When Au3In3N2Sb2 in P4mm (at 2 GPa) is calculated with PBEsol, the volume strain ε_V is -2.823 %.

When gamma-InSe is calculated with RPBE+D3, the cell volume per atom is 30.2 Å3/atom.

When GeTiO4 in F-43m (-1.5% biaxial strain in the (001) plane) is calculated with B3LYP, the computed bandgap is 6.25 eV.

We ran MS2 on SrBi2O6 in P-31m and found that its computed min. direct gap is 1.772 eV.